Q: What does optB88-vdW on rev-vdW-DF2 geometries give for an ordered monolayer of the carboxylic acid C13H26O2 (R-COOH → RCOO* + H*, R = dodecyl, H* on a surface anion) on bare α-Al2O3(0001) (5.11 molecules per nm², 1 per cell) (remark: this kind of calculation missed its lab check; such changes were mostly too negative)?
A: The work function shift ΔΦ on coating (vacuum-level step, excluding band bending) is -0.48 eV.

Task: estimate the rev-vdW-DF2 result for an ordered monolayer of the phosphonic acid C10H6F17O3P (R-PO(OH)2 → RPO3* + H2, R = 1H,1H,2H,2H-perfluorodecyl) on (111) face of bare copper (surface density 3.64 molecules per nm², 2 in each cell) (remark: this kind of calculation missed its lab check; such changes were mostly too negative).
Answer: work-function modification Δϕ due to the coating 1.27 eV

Q: What does BEEF-vdW on rev-vdW-DF2 geometries give for an ordered monolayer of the carboxylic acid C11H5F17O2 (R-COOH → RCOO* + H*, R = 1H,1H,2H,2H-perfluorodecyl, H* on a surface anion) on adsorbate-free anatase TiO₂(101) (surface density 2.58 molecules per nm², 1 in each cell) (remark: this kind of calculation missed its lab check; such changes were mostly too negative)?
A: The work function shift ΔΦ on coating (vacuum-level step, excluding band bending) is -0.51 eV.

Task: estimate the r²SCAN+rVV10 on rev-vdW-DF2 geometries result for an ordered monolayer of the thiol C4H10S (R-SH → RS* + ½ H2, R = butyl) on (110) face of bare tungsten (surface density 4.72 molecules per nm², 1 in each cell) (remark: this kind of calculation missed its lab check; such changes were mostly too negative).
Answer: work-function modification Δϕ due to the coating -2.11 eV

Task: estimate the rev-vdW-DF2 result for an ordered monolayer of the carboxylic acid C5H10O2 (R-COOH → RCOO* + ½ H2, R = butyl) on bare Mo(110) (4.09 molecules per nm², 2 per cell) (remark: this kind of calculation missed its lab check; such changes were mostly too negative; a carboxylate has bent over, and binds through its carbon too).
Answer: work-function modification Δϕ due to the coating -0.80 eV

Q: What does BEEF-vdW on rev-vdW-DF2 geometries give for an ordered monolayer of the thiol C2H6S (R-SH → RS* + H*, R = ethyl, H* on a surface anion) on bare monoclinic HfO2(-111) (2.29 molecules per nm², 1 per cell) (remark: this kind of calculation missed its lab check; such changes were mostly too negative)?
A: The work function shift ΔΦ on coating (vacuum-level step, excluding band bending) is -0.71 eV.

Q: What does r²SCAN+rVV10 on rev-vdW-DF2 geometries give for an ordered monolayer of the thiol C11H24OS (R-SH → RS* + ½ H2, R = 11-hydroxyundecyl) on (0001) face of bare ruthenium (surface density 3.97 molecules per nm², 1 in each cell) (remark: this kind of calculation missed its lab check; such changes were mostly too negative)?
A: The work-function modification Δϕ due to the coating is -2.94 eV.

Q: What does rev-vdW-DF2 give for an ordered monolayer of the phosphonic acid C11H25O4P (R-PO(OH)2 → RPO3H* + ½ H2, R = 11-hydroxyundecyl) on (0001) face of bare cobalt (surface density 3.17 molecules per nm², 1 in each cell) (remark: this kind of calculation missed its lab check; such changes were mostly too negative)?
A: The work-function modification Δϕ due to the coating is -0.56 eV.

Task: estimate the optB88-vdW on rev-vdW-DF2 geometries result for an ordered monolayer of the thiol C10H5F17S (R-SH → RS* + H*, R = 1H,1H,2H,2H-perfluorodecyl, H* on a surface anion) on bare Cu2O(111) (2.15 molecules per nm², 2 per cell) (remark: this kind of calculation missed its lab check; such changes were mostly too negative; a non-stoichiometric surface may be more stable; includes a rearrangement of the surface).
Answer: work function shift ΔΦ on coating (vacuum-level step, excluding band bending) -0.73 eV